RPBE on rescaled r2SCAN geometries predicts that a free-standing 1.07 nm diameter [001] nanowire of IrSi in Pnma (40 atoms per repeat, as Ir20Si20) (remark: not checked against measurements) has an excess energy with respect to bulk at 0 K of 0.637 eV per atom and an energy relative to bulk, normalised to the nominal surface area (T = 0 K) of 1.90 J/m^2.

binary-encounter-Bethe (BEB) theory on G0W0 levels//ωB97X-D3(BJ) gives gaseous SiCl2(OH) (name: dichloro(hydroxo)silicon) (remark: not checked against measurements) an electron ionization (EI) cross-section peak energy of 72 eV.

HSE06 ΔSCF on r2SCAN+rVV10 geometries predicts that a B atom (in BCl2; bonded to 2 Cl, and to F of the surface) of reacted BCl3 (split into BCl2F (with F from the slab, with no bond to the surface) and Cl (on Al)) on AlN(10-10), with one F on each top Al and one H on each top N (adsorbate coverage of 1.08 per nm²) (remark: not checked against measurements; other products may be lower) has a B 1s chemical shift referenced to the boron atom bonded to 3 Cl in the free BCl$_3$ molecule of 0.30 eV.

PBEsol on HSE06 geometries predicts that Re substituting for Ti in rutile TiO$_2$ in P4$_2$/mnm, #136 (charge 0, spin 3/2, about D2h symmetry) has a N↑ − N↓ summed over all O atoms of 0.64 electrons, a N↑ − N↓ summed over all Re atoms of 1.77 electrons and a N↑ − N↓ summed over all Ti atoms of 0.58 electrons.

optB88-vdW//rev-vdW-DF2 gives HCOOH* → HCOO* + H* on Ru(0001) precovered with 5.9 O/nm² (cell cross-section 1.02 nm^2) (remark: the same calculation in rev-vdW-DF2 missed its lab check on clean surfaces' barriers) an intrinsic activation energy of the surface step, from the adsorbed reactant of 0.58 eV, an activation energy of the reverse reaction from the separately adsorbed products of 0.98 eV and a transition-state energy relative to that on the clean surface, both referenced to the gas phase of 0.07 eV.

r2SCAN on r2SCAN+rVV10 geometries predicts that a surface W atom (bonded to 10 W, and to O and C of the adsorbate; 0.1 Å above the adsorbate-free surface's top heavy atom; one of 3 alike) beside intact adsorbed W(CO)6 on bare (110)-oriented tungsten surface (adsorbate coverage of 0.88 per nm²) (remark: partly dissociated, with a bond stretched by over 18%; at best metastable, as a reacted form is lower) has a ground-state q$_{Bader}$(W) of 0.35 e, a net Bader charge of the core-ionized tungsten atom, core-hole charge included of -0.20 e and a full span of initial-state W 4f7/2 XPS shifts within the set of like atoms (highest − lowest) of 0.17 eV.

r2SCAN-D4/SMD//B3LYP-D4 gives the aqueous cleavage of the Si-N bond of Si(OH)3-NHSiH3 (a cluster model of silicon nitride) by OH⁻ (1 further explicit water, etchant at 1 mol/L, associative path) (remark: this method missed its lab check; with so few waters the barrier may be far off; ωB97M-V's Si-N barriers are far below those from measured etch rates) a maximum Gibbs energy rise from the reactants or any minimum to a later transition state at 25 °C of 51.4 kJ mol⁻¹ and a per-bond log10 TST rate (rate in s⁻¹) for 1 M etchant at T = 25 °C of 3.8.

ωB97M-V//r2SCAN+rVV10 gives the reaction Hf* + 4 F* + 3 Al(CH3)3(g) → Hf vacancy + HfF(CH3)3(g) + 3 AlF(CH3)2(g) at a top Hf atom (originally bonded to 6 F) on HfF4(-111) (1.78 nm² cell) (remark: r2SCAN+rVV10 missed its lab check on which materials etch) an overall ΔE per removed atom of 3.63 eV.

r2SCAN on HSE06 geometries predicts that F on O's site next to F on O's site in monoclinic ZrO2 in P21/c (charge +1, spin 1/2, on the O site with 3 Zr at a mean 2.09 Å and the O site with 3 Zr at a mean 2.09 Å, about C1 symmetry, nucleus: O with 4 Zr at 2.16 to 2.26 Å, 3.91 Å from the atom with the most spin) has a ¹⁷O quadrupole coupling constant of -0.50 MHz and a spin-up minus spin-down electron count in the atom's Voronoi cell of 0.028 electrons.

harmonic transition-state theory on RPBE//rev-vdW-DF2 predicts that the reaction AlI3* → AlI2* + I* on Al/Cu-terminated η2-CuAl(001) (axes b < c < a) has a log10 of the rate constant of the forward reaction in s⁻¹ at 200 °C of 9.0, a log10 of the rate constant of the forward reaction in s⁻¹ at 300 °C of 9.7, a log10 of the rate constant of the forward reaction in s⁻¹ at 400 °C of 10.1, a log10 of the reverse reaction rate per site in s⁻¹ at unit coverages and 300 °C of 9.4 and a log10 γ at 300 °C, γ = reaction probability per gas-surface collision of 0.0.

TASK on r2SCAN geometries gives α-Ga$_2$O$_3$:W (R-3c) with W_Ga on 6.25% of Ga sites, 2.6×10²¹ cm⁻³ (periodic dopants in the neutral charge state, lattice vectors of the r2SCAN-relaxed undoped host, spin-orbit effects omitted) (remark: not checked against measurements) a total moment μ$_{tot}$ per dopant of 3 μ_B, a magnetisation projected onto the W atom of 2.40 μ_B and a contribution of W's neighbours to the magnetic moment of 0.02 μ_B.

RPBE//r2SCAN+rVV10 gives the etch step (*N)2(*NH)SiF + HF(g) + HF(g) → (*N)(*NH)SiF2 + *NH + HF(g) (HF breaking the Si-N back bond (to *N), with a second HF as the proton's relay) on Si$_3$N$_4$ (amorphous, surface F: 4.3 nm⁻², surface NH: 4.3 nm⁻²) (site: Si, initial bonds: F 1.59 Å, N 1.69 Å, N 1.80 Å, N 1.84 Å, bond broken: 1.80 Å, cell area: 1.16 nm²) (remark: not checked against measurements; one patch of a glass that a learned potential made; one site of one small amorphous model; the surface is metastable, as it has a lower form) a ΔE$_{ads}$ of the co-adsorbed reactant pair (negative if favorable) of -0.56 eV and a reaction energy E$_{rxn}$ (separated reactants to separated products, best of the sites sampled) of -1.71 eV.

LAK on r2SCAN geometries gives an In atom (bonded to 6 O; to 4 O without the defect; 2.80 Å from the defect) at interstitial H (charge +1; as a hydroxyl; nearest metals In at 2.6 Å, In at 2.8 Å, In at 2.8 Å, Ga at 3.3 Å and In at 3.6 Å) in In-Ga-O in the amorphous phase (In:Ga at. ratio 2:1) (remark: such values missed their lab check, which had only other elements; a learned potential made the glass) an indium-115 quadrupolar coupling C_Q of -189 MHz.

ωB97M-V//ωB97X-D3(BJ) gives the gas-phase dissociation ScH(iPr)2⁺ → ScH(iPr)⁺ + iPr (remark: not checked against measurements) an energy change on dissociation at 0 K of 1.25 eV.

LAK ΔSCF on r2SCAN geometries predicts that a random atom in Ga-Zn-O in the amorphous phase (Ga:Zn at. ratio 1:2) (defect-free) (remark: not checked against measurements; a learned potential made the glass) has a mean Ga 2p binding energy of 14 sites minus that of all Ga atoms in the defect-free film of -0.06 eV, a Ga 2p chemical shift with respect to the average Ga 2p binding energy in the defect-free film, lowest of 14 sites of -0.62 eV, a ΔBE(Ga 2p) relative to the Ga mean in the defect-free film (max of 14 sites) of 0.48 eV, an intersite spread in the chemical shift of the Ga 2p photoelectron binding energy (1σ, 14 sites) of 0.32 eV, a mean O 1s binding energy of 56 sites minus that of all O atoms in the defect-free film of 0.01 eV and an O 1s chemical shift with respect to the average O 1s binding energy in the defect-free film, lowest of 56 sites of -0.83 eV.

PBEsol on rescaled r2SCAN geometries predicts that cleavage on the (0001) plane of CrSi2 in P6222 (C40 structure, cut between atomic planes 2.10 Å apart, with Cr and Si outermost on both sides) (remark: not checked against measurements) has a work of cleavage into two relaxed (1×1) surfaces of 4.34 J/m^2, an unrelaxed work of separation (both surfaces combined) of 4.64 J/m^2 and a critical stress σ$_c$ for rigid cleavage, estimated at the r²SCAN peak-stress opening of 37.5 GPa.

r2SCAN meta-GGA gives H interstitial in an amorphous In-W mixed oxide (In:W = 14:1 by moles of metal) (charge -1, as a hydroxyl whose O is bonded to In at 2.24 Å, In at 2.34 Å, In at 2.49 Å, In at 2.63 Å, with the next O 2.32 Å from H) (remark: a learned potential made the glass; this method's wavenumbers just missed their lab check) a harmonic O–H bond-stretching wavenumber of 3695 cm-1, an oxygen–hydrogen bond length of 0.969 Å and a q$_{Bader}$(H) of 0.59 e.

optB86b-vdW on r2SCAN geometries gives Bi substituting for Ru in tetragonal Ru$_2$Al$_3$ in I4/mmm, #139 (remark: not checked against measurements) a defect formation energy of dissolved Bi, chemical potentials fixed by bulk Bi and bulk Ru of 4.20 eV.

HSE06 hybrid DFT predicts that an O vacancy near the interface of Hf$_{0.5}$Zr$_{0.5}$O$_2$/SiO$_2$ on Si(001) (0.1 Å into the amorphous Hf0.5Zr0.5O2 from interface 2, the first interface of SiO2 with Hf0.5Zr0.5O2, at a site bonded to 1 Si + 2 Zr) (remark: one site in one model; this method missed its lab check) has an isotropic hyperfine coupling constant A$_{iso}$ of the 91Zr nucleus with the most spin density, charge state -1 of -56.5 MHz.

PBEsol on HSE06 geometries gives a complex of N substituting for O and Ag substituting for Zn in wurtzite ZnO in P6$_3$mc, #186 (charge 0, spin 1, about C1 symmetry, nucleus: O with 3 Zn at 1.95 to 1.96 Å and 1 Ag at 2.15 Å, 3.57 Å from the atom with the most spin) (remark: the ground state is unsure) an isotropic hyperfine interaction with the oxygen-17 nucleus of -8.45 MHz, an A$_{dip}$(¹⁷O) (A∥ = A$_{iso}$ + 2A_dip) of -8.24 MHz, a ¹⁷O quadrupole coupling constant of -0.86 MHz and a spin-up minus spin-down electron count in the atom's Voronoi cell of 0.134 electrons.

LAK on r2SCAN geometries predicts that an O atom (bonded to 3 Ga; 3.90 Å from the defect) at interstitial H (charge -1; as H on metal; nearest metals Ga at 1.5 Å, Ga at 2.2 Å, Ga at 2.7 Å, Ga at 2.8 Å and Ga at 2.9 Å) in amorphous Ga$_2$O$_3$ (a-Ga$_2$O$_3$) (remark: such values missed their lab check; a learned potential made the glass; usually not the lowest form at this charge) has an electric quadrupole coupling constant C_Q of the O-17 nucleus of 3.06 MHz.

HSE06 hybrid DFT predicts that extra O atom at an interstitial site near the amorphous HfO$_2$/amorphous InGaZn$_4$O$_7$ interface (site in a-InGaZn$_4$O$_7$ at 0.5 Å from interface no. 1, bound to 2 O in the +2 state and to 2 Hf plus 1 Zn in the -2 state) (remark: one site in one model; shallow levels aren't counted; includes a wider rearrangement of the stack; the defect moves or rebonds away from this site; its depth differs with its charge) has an equilibrium trap charge state with E$_F$ at E$_v$ of a-InGaZn$_4$O$_7$ of 2 e and a stable charge state at the CBM of amorphous InGaZn$_4$O$_7$ of -2 e.

HSE06 on r2SCAN geometries gives an O atom (bonded to 2 In and 1 Ga; 2.43 Å from the defect) at interstitial H (charge -1; as a hydroxyl; nearest metals Zn at 2.4 Å, In at 2.6 Å, Ga at 2.6 Å, In at 2.7 Å and In at 2.9 Å) in amorphous In-Ga-Zn oxide (In:Ga:Zn = 3:1:1) (remark: such values missed their lab check; a learned potential made the glass; metals trap two of the electrons, and in HSE06 such forms are almost never as stable as charge +1; includes a lasting rearrangement of the glass) an electric quadrupole coupling constant C_Q of the O-17 nucleus of 5.22 MHz.

HSE06 on r2SCAN+rVV10 geometries predicts that polar orthorhombic HfO$_2$ (No. 29) with 3.12% of the anions replaced by N and 1.56% of the O sites vacant to balance charge ((111) film at +2% biaxial strain, Hf32O61N2 cell, lowest unconstrained path found for polarization reversal in 32 formula units) has a calculated E$_{gap}$ (at the transition state) of 5.2 eV.